pre-reaction complex of the gas-phase insertion InCl3 + SiF2 → In(SiClF2)Cl2, multiplicity = 1 by PW6B95-D3(BJ)//ωB97X-D3(BJ) (remark: not checked against measurements) → ΔH_298 with respect to the isolated reactants -49.9 kJ/mol
bond cleavage in C2H5* yielding C2H4* and H* on the Co/Si-terminated (100) facet of CoSi decorated with Si adatoms at 15.4 nm⁻², slab area 1.17 × 10⁻¹⁴ cm² per cell by rev-vdW-DF2 (remark: the surface itself rearranges; the layer rearranges into a higher form than its reference, and a lower one may exist) → breaking C-H bond distance at the TS 2.01 Å, magnitude of the imaginary vibrational wavenumber at the saddle point, slab kept rigid 287 cm^-1, net Bader charge of the adsorbate at the transition state -0.90 e, ZPE(TS) − ZPE(reactant state) -0.18 eV
w-Al0.67Sc0.33N:(Si,C) with Si substituting 2.08% of cations and C substituting 2.08% of anions, fully relaxed, single Al31Sc16SiCN47 SQS, single domain by LDA (remark: not checked against measurements) → C11 312 GPa, C12 161 GPa, C13 141 GPa, C33 189 GPa, C44 103 GPa
AlCl3* → AlCl2* + Cl* on Rh(111) by harmonic transition-state theory on optB88-vdW//rev-vdW-DF2 (remark: the same calculation in rev-vdW-DF2 missed its lab check on barriers) → log10(k_f/s⁻¹) at 200 °C 11.2, log10(k_f/s⁻¹) at 300 °C 11.5, log10(k_f/s⁻¹) at 400 °C 11.6, log10 of the backward rate constant in site⁻¹ s⁻¹ at 300 °C and unit coverages 10.0, log10 of the reactive sticking coefficient at 300 °C 0.0